| formula | symmetry | system | theory | cost of replacing a hole by a proton [eV] |
|---|---|---|---|---|
| ilmenite-type MgGeO3 | R-3 | interstitial H | derived from the study of a defect (r2SCAN, against HSE06's band edges), and from the study of self-trapping (r2SCAN, with the carrier's self-interaction removed) | -1.21 |
| VBi₃O₇ | P1̄ | H interstitial (Hᵢ) | derived from the study of a defect (r2SCAN, against HSE06's band edges), and from the study of self-trapping (r2SCAN, with the carrier's self-interaction removed) | -1.20 |
| SrAuO2 | C2/m | - | derived from the study of a defect (r2SCAN, against HSE06's band edges), and from the study of self-trapping (r2SCAN, with the carrier's self-interaction removed) | -0.67 |
| Ga₃RbO₅ | R3̄c | H interstitial (Hᵢ) | derived from the study of a defect (r2SCAN, against HSE06's band edges), and from the study of self-trapping (r2SCAN, with the carrier's self-interaction removed) | -1.30 |
| BaLa2O4 | Fd-3m | - | derived from the study of a defect (r2SCAN, against HSE06's band edges), and from the study of self-trapping (r2SCAN, with the carrier's self-interaction removed) | -1.26 |
| HfTiO4 | P-1 | - | derived from the study of a defect (r2SCAN, against HSE06's band edges), and from the study of self-trapping (r2SCAN, with the carrier's self-interaction removed) | -1.76 |
| Sc₃O₄F | Cc | H interstitial (Hᵢ) | derived from the study of a defect (r2SCAN, against HSE06's band edges), and from the study of self-trapping (r2SCAN, with the carrier's self-interaction removed) | -1.42 |
| TiSi₅O₁₂ | P2 | - | derived from the study of a defect (r2SCAN, against HSE06's band edges), and from the study of self-trapping (r2SCAN, with the carrier's self-interaction removed) | -1.58 |
| NaGaSiO4 | R3 | - | derived from the study of a defect (r2SCAN, against HSE06's band edges), and from the study of self-trapping (r2SCAN, with the carrier's self-interaction removed) | -1.26 |
| TiGa₂Li₂GeO₈ | P2₁2₁2₁ | H interstitial (Hᵢ) | derived from the study of a defect (r2SCAN, against HSE06's band edges), and from the study of self-trapping (r2SCAN, with the carrier's self-interaction removed) | -1.37 |
| perovskite SnCaO₃ | - | H interstitial (Hᵢ) | derived from the study of a defect (r2SCAN, against HSE06's band edges), and from the study of self-trapping (r2SCAN, with the carrier's self-interaction removed) | -1.37 |
| alpha-SrSiO3 | C2/c | - | derived from the study of a defect (r2SCAN, against HSE06's band edges), and from the study of self-trapping (r2SCAN, with the carrier's self-interaction removed) | -1.19 |
| Al₃Ga₂LiO₈ | P4₃32 | - | derived from the study of a defect (r2SCAN, against HSE06's band edges), and from the study of self-trapping (r2SCAN, with the carrier's self-interaction removed) | -1.03 |